At the r²SCAN ΔSCF level, an O atom (neighbours Ga at 1.85 Å (which has 4 O), In at 2.06 Å (5 O), In at 2.26 Å (5 O); 3.21 Å from the defect) at an O vacancy (charge 0; the missing O was bonded to 3 In and 1 Zn; nearest metals Zn at 1.7 Å, In at 1.8 Å, In at 2.6 Å, In at 3.1 Å and In at 3.3 Å) in amorphous InGaZnO4 (cooled at 3 K/ps) (remark: not checked against measurements; a learned potential made the glass) shows an O 1s binding energy relative to the average for oxygen in the defect-free film of -0.19 eV.
According to HSE06 ΔSCF on r²SCAN geometries, an O atom (neighbours Zn at 2.01 Å (which has 3 O), Zn at 2.07 Å (4 O), Zn at 2.15 Å (4 O), In at 2.16 Å (5 O); 1.75 Å from the defect) at an O vacancy holding one H (charge +1; as H on metal; the missing O was bonded to 1 In and 3 Zn; nearest metals Zn at 1.7 Å, In at 2.1 Å, Zn at 2.2 Å, Zn at 2.5 Å and Zn at 3.1 Å) in amorphous In-Zn-O with In:Zn = 1:3 (remark: not checked against measurements; a learned potential made the glass; without the cell's charged background, about 0.2 eV higher per unit of positive charge) has an O 1s binding energy relative to the average for oxygen in the defect-free film of 0.36 eV.